Computed values

With HSE06, we obtain for Ba2ZnO3 (space group C2/c) a calculated lowest direct bandgap of 4.42 eV and a calculated energy gap including spin-orbit interaction of 4.41 eV. Calculations on CdZnTe2 (space group I-42d) with HSE06+D3 yield a calculated lowest direct bandgap of 2.00 eV, a ρ_calc of 5.93 g/cc and a formation energy with respect to competing phases of 4 meV/atom.